NbSi$_2$ (P6$_2$22), gallium impurity atoms dissolved, Δμ$_i$ ≤ 0 and vacancy E$_f$ ≥ 0 as the only bounds on the rich limits, no limits from other compounds; r2SCAN (remark: this method missed its lab check); equilibrium activation energy of diffusion by Si vacancies, from its most stable site (Nb-rich): 2.33 eV; equilibrium activation energy of diffusion by Si vacancies, from its most stable site (Si-rich): 3.13 eV